First-principles data

Crystal	Symmetry	Functional	Remark	Heat of formation [eV per atom]	experiment
CoNi2Pt3Al6	Pm	PBEsol	-	-0.79	-
TaN	P63mc	PBEsol	-	-0.91	TaN (phase not stated): formation enthalpy = -252.3 kJ/mol (298 K)
MgGeSe2	P4/mmm	SCAN+rVV10	-	-0.80	-
Co4AgAl5	#123	LDA	doubtful: it includes the strain energy of another functional's geometry	-0.57	-
Sc4ZrO	C2/c	r2SCAN	-	-1.08	-
Ti2Ni4AlGa	#123	HSE06	doubtful: it relaxed to a cell whose proportions differ from the given one's by over 8%	-0.45	-
Pb4ZnSeTe4	I4/mmm	SCAN+rVV10	-	-0.31	-
Cs2TaBr6	#225	LDA	-	-1.66	-
NpPd2Si2	I4/mmm	rMS-RPBEl	not the ground state	-0.50	-
MoZrW2C4	#10	HSE06	-	-0.11	-
Pd2Pt13	P-1	PET-OMat-S (machine-learned potential)	-	-0.02	-
NiCu6Al	#123	HSE06	-	-0.07	-